Within DFT-r2SCAN, rutile GeO2 is found to have an electron mass in the lightest direction of 0.23 mₑ, an electron mass in the heaviest direction of 0.30 mₑ, a density-of-states mass of the electrons of 0.27 mₑ, an electrons' distance to the next band at their edge of 4.17 eV, an electrons' least distance to the next band, among the states near their edge of 4.07 eV and a hole mass in the lightest direction of 1.23 mₑ.